First-principles data

With r²SCAN, we obtain for a Rh dopant on a Si site (RhSi) in 4H-SiC (lattice site of multiplicity 2 and Wyckoff letter b, bonded to 4 C, bond lengths averaging 1.89 Å) a distance between Rh and its nearest neighbor C in the -2 charge state of 2.08 Å and a Rh displacement from the ideal lattice site, charge state -2 of 0.01 Å.
With HSE, we obtain for Rh at a substitutional site (RhC) in diamond (C) a distance between Rh and its nearest neighbor C in the +1 charge state of 1.81 Å, a Rh displacement from the ideal lattice site, charge state +1 of 0.02 Å, a distance between Rh and its nearest neighbor C in the 0 charge state of 1.81 Å, a Rh displacement from the ideal lattice site, charge state 0 of 0.11 Å, a distance between Rh and its nearest neighbor C in the -1 charge state of 1.81 Å and a Rh displacement from the ideal lattice site, charge state -1 of 0.25 Å.